crystal & case & theory & remark & chemical shift ΔE_b of the chlorine 2p3/2 binding energy relative to chlorine bonded to indium in InCl3 vapour [eV] \\
\hline
bare Si(100) p(2×2) surface with tilted dimers & Cl atom (bonded to Si of the surface; 1.6 Å above the adsorbate-free surface's top heavy atom) of reacted InCl3 (split into In (on Si) and 3 × Cl (on Si)), surface coverage 0.85 nm⁻² & PBEsol ΔSCF on r²SCAN+rVV10 geometries & not checked against measurements; other products may be lower & -2.27 \\